Computed values

[HSE06+SOC] N3WY (C2/c, No. 15), n-type conduction: thermoelectric power at 300 K and a carrier density of 1e+18 cm⁻³ = -674 μV/K, thermoelectric power at 300 K and a carrier density of 1e+19 cm⁻³ = -476 μV/K, thermoelectric power at 300 K and a carrier density of 1e+20 cm⁻³ = -280 μV/K, thermoelectric power at 300 K and a carrier density of 1e+21 cm⁻³ = -97 μV/K